Calculated properties

Q: What does rev-vdW-DF2 give for tausonite (SrTiO3) (P = 5 GPa) (remark: doubtful)?
A: The hole mass (harmonic mean over directions) is 1.111 m_e.

Task: estimate the LDA result for PbHgTe2 in R3m, rhombohedral (biaxially strained by +3.6% in the (0001) plane, cell otherwise fixed).
Answer: hole mass (harmonic mean over directions) 0.505 m_e

Task: estimate the LDA result for ordered Ga0.5Al0.5Sb in Pmc2_1, orthorhombic.
Answer: hole mass (harmonic mean over directions) 0.106 m_e

Q: What does PBE give for CdZn5SeTe5 in P3m1?
A: The hole mass (harmonic mean over directions) is 0.296 m_e.

Task: estimate the PBE result for W2S3Te in Pmc21 (-1.2% uniaxial strain along [100]).
Answer: hole mass (harmonic mean over directions) 0.838 m_e

Q: What does PBEsol give for a sheet of CuTeMoO6 (remark: doubtful)?
A: The hole mass (harmonic mean over directions) is 1.588 m_e.

Q: What does LDA give for Na2Be2AsSb in P-6m2, hexagonal (remark: doubtful)?
A: The hole mass (harmonic mean over directions) is 0.336 m_e, the shear modulus (Hill average) is 34.57 GPa, the Young's modulus (Hill average) is 83.64 GPa, the elastic constant C11 is 153.0 GPa, the elastic constant C12 is 40.34 GPa and the elastic constant C13 is 16.03 GPa.

Task: estimate the PBEsol result for ordered Ge0.25Si0.75O2 in P3m1, trigonal (remark: doubtful).
Answer: hole mass (harmonic mean over directions) 1.757 m_e

Task: estimate the r²SCAN result for LuAgSSe in I4_1md, tetragonal.
Answer: hole mass (harmonic mean over directions) 0.527 m_e

Task: estimate the r²SCAN result for Sc3C2Br in P-3m1, trigonal (remark: doubtful).
Answer: hole mass (harmonic mean over directions) 0.721 m_e

Q: What does PBEsol give for Ga3P2As in P3m1?
A: The hole mass (harmonic mean over directions) is 0.164 m_e.

Q: What does PBEsol give for PbCaSb4O12 in P-31m (remark: doubtful)?
A: The hole mass (harmonic mean over directions) is 2.887 m_e.